amorphous InGaZnO_x (In/Ga/Zn molar ratio 1/4/1), Ga atom (bonded to 4 O; 3.04 Å from the defect) at an O vacancy (charge +2; the missing O was bonded to 2 Ga and 1 Zn; nearest metals Ga at 2.2 Å, Zn at 2.5 Å, Ga at 2.9 Å, Ga at 3.0 Å and Ga at 3.2 Å); HSE06 on r2SCAN geometries (remark: such values missed their lab check; a learned potential made the glass; includes a lasting rearrangement of the glass); C_Q(⁷¹Ga): -9.1 MHz
a-GaZnO (Ga:Zn = 2:1), Ga atom (bonded to 5 O at 1.83 to 2.19 Å), defect-free, melt-quenched sample 4; LAK on r2SCAN geometries (remark: such values missed their lab check; a learned potential made the glass); C_Q(⁷¹Ga): -24.8 MHz
a-InGaO (In:Ga = 1:1), Ga atom (bonded to 6 O; 3.62 Å from the defect) at interstitial H (charge -1; as H on metal; nearest metals In at 1.8 Å, In at 2.1 Å, Ga at 2.7 Å, In at 3.2 Å and Ga at 3.4 Å); r2SCAN (remark: such values missed their lab check; a learned potential made the glass; usually not the lowest form at this charge; includes a lasting rearrangement of the glass); C_Q(⁷¹Ga): -13.2 MHz; η (EFG): 0.65
a-GaZnO (Ga:Zn = 5:1), Ga atom (bonded to 5 O; 3.44 Å from the defect) at interstitial H (charge +1; as a hydroxyl; nearest metals Ga at 2.5 Å, Ga at 2.6 Å, Ga at 3.1 Å, Ga at 3.4 Å and Ga at 3.5 Å); HSE06 on r2SCAN geometries (remark: such values missed their lab check; a learned potential made the glass); C_Q(⁷¹Ga): 7.2 MHz
a-GaZnO (Ga:Zn = 1:1), Ga atom (bonded to 4 O; 1.98 Å from the defect) at an O vacancy (charge +2; the missing O was bonded to 2 Ga and 1 Zn; nearest metals Ga at 1.7 Å, Ga at 2.0 Å, Zn at 2.3 Å, Ga at 2.6 Å and Ga at 2.7 Å); HSE06 on r2SCAN geometries (remark: such values missed their lab check; a learned potential made the glass); C_Q(⁷¹Ga): 27.2 MHz
a-GaZnO (Ga:Zn = 1:2), Ga atom (bonded to 5 O; to 4 O without the defect; 3.69 Å from the defect) at an O vacancy holding one H (charge +1; as H on metal; the missing O was bonded to 2 Ga and 1 Zn; nearest metals Ga at 2.1 Å, Zn at 2.3 Å, Ga at 2.4 Å, Ga at 3.0 Å and Zn at 3.2 Å); r2SCAN (remark: such values missed their lab check; a learned potential made the glass; includes a lasting rearrangement of the glass); C_Q(⁷¹Ga): -18.1 MHz; η (EFG): 0.46
amorphous In-Ga-Zn oxide (In:Ga:Zn = 1:3:2), Ga atom (bonded to 4 O; 3.66 Å from the defect) at an O vacancy (charge 0; the missing O was bonded to 3 Ga; nearest metals Ga at 1.6 Å, Ga at 2.5 Å, Zn at 2.6 Å, Ga at 2.6 Å and Ga at 3.3 Å); LAK on r2SCAN geometries (remark: such values missed their lab check; a learned potential made the glass); C_Q(⁷¹Ga): 9.2 MHz
Ga₂O₃ with an amorphous structure, Ga atom (bonded to 4 O; 3.80 Å from the defect) at interstitial H (charge -1; as a hydroxyl; nearest metals Ga at 2.5 Å, Ga at 2.5 Å, Ga at 2.7 Å, Ga at 3.2 Å and Ga at 3.2 Å); LAK on r2SCAN geometries (remark: such values missed their lab check; a learned potential made the glass; metals trap two of the electrons); C_Q(⁷¹Ga): 16.4 MHz
a-InGaO (In:Ga = 1:5), Ga atom (bonded to 4 O; to 5 O without the defect; 2.06 Å from the defect) at an O vacancy (charge +2; the missing O was bonded to 3 Ga; nearest metals Ga at 2.1 Å, Ga at 2.4 Å, Ga at 3.0 Å, Ga at 3.1 Å and Ga at 3.6 Å); HSE06 on r2SCAN geometries (remark: such values missed their lab check; a learned potential made the glass; includes a lasting rearrangement of the glass); C_Q(⁷¹Ga): -25.9 MHz
a-InGaO (In:Ga = 1:2), Ga atom (bonded to 5 O at 1.82 to 2.29 Å), defect-free, melt-quenched sample 3; LAK on r2SCAN geometries (remark: such values missed their lab check; a learned potential made the glass; the sign means little, as η is near 1); C_Q(⁷¹Ga): -23.6 MHz
amorphous InGaZnO_x (In/Ga/Zn molar ratio 1/2/1), Ga atom (bonded to 5 O at 1.84 to 2.04 Å), defect-free, melt-quenched sample 5; r2SCAN with semicore states (remark: such values missed their lab check; a learned potential made the glass); C_Q(⁷¹Ga): -17.2 MHz
amorphous InGaZnO_x (In/Ga/Zn molar ratio 2/3/1), Ga atom (bonded to 4 O; to 5 O without the defect; 2.45 Å from the defect) at an O vacancy holding one H (charge -1; as H on metal; the missing O was bonded to 2 In and 2 Ga; nearest metals Ga at 1.8 Å, In at 2.4 Å, Ga at 2.5 Å, In at 3.1 Å and In at 3.3 Å); HSE06 on r2SCAN geometries (remark: such values missed their lab check; a learned potential made the glass; it may ionize in a larger cell; metals trap two of the electrons, and in HSE06 such forms are almost never as stable as charge +1); C_Q(⁷¹Ga): -10.9 MHz
amorphous InGaZnO4 of low density (5.53 g/cm³), Ga atom (bonded to 4 O; 3.09 Å from the defect) at an O vacancy holding two H (charge 0; as two H on metals; the missing O was bonded to 3 In and 1 Ga; nearest metals Ga at 1.9 Å, In at 2.3 Å, In at 2.4 Å, In at 2.8 Å and Zn at 3.3 Å); HSE06 on r2SCAN geometries (remark: such values missed their lab check; a learned potential made the glass; includes a lasting rearrangement of the glass); C_Q(⁷¹Ga): 25.7 MHz
amorphous InGaZnO_x (In/Ga/Zn molar ratio 2/1/2), Ga atom (bonded to 5 O; 3.19 Å from the defect) at an O vacancy holding one H (charge +1; as H on metal; the missing O was bonded to 2 In and 1 Zn; nearest metals In at 2.1 Å, Zn at 2.5 Å, Zn at 2.6 Å, In at 2.7 Å and Zn at 3.2 Å); HSE06 on r2SCAN geometries (remark: such values missed their lab check; a learned potential made the glass; the sign means little, as η is near 1); C_Q(⁷¹Ga): 21.7 MHz
amorphous InGaZnO_x (In/Ga/Zn molar ratio 3/2/1), Ga atom (bonded to 4 O at 1.84 to 1.91 Å), defect-free, melt-quenched sample 6; LAK on r2SCAN geometries (remark: such values missed their lab check; a learned potential made the glass); C_Q(⁷¹Ga): 19.0 MHz
amorphous InGaZnO_x (In/Ga/Zn molar ratio 5/1/6), Ga atom (bonded to 5 O; 3.39 Å from the defect) at an O vacancy holding one H (charge -1; as H on metal; the missing O was bonded to 2 In and 2 Zn; nearest metals Zn at 1.8 Å, In at 1.9 Å, In at 1.9 Å, Zn at 2.5 Å and Zn at 3.1 Å); HSE06 on r2SCAN geometries (remark: such values missed their lab check; a learned potential made the glass; the structure isn't a minimum in HSE06; metals trap two of the electrons, and in HSE06 such forms are almost never as stable as charge +1); C_Q(⁷¹Ga): -27.3 MHz